Crystal, System, Method, Remark, Harmonic vibrational wavenumber ν̃ [cm-1]
hydroxylated (101) face of α-cristobalite SiO2 with 4.9 OH nm⁻² present as single silanols, "gain peak (mostly the O-H stretch of hydrogen-bonded OH bonded to Si) in the infrared difference spectrum (after less before, reacting groups only, field normal to the surface, 20 cm-1 line width) of the step O-HfI3* + H2S → O-HfI2(SH)* + HI (earlier: HfI4 binds at O-H and loses I as HI), 1.6 nm² cell", r2SCAN+rVV10, such values missed their lab check in r2SCAN+rVV10; the product may have lower forms, 3424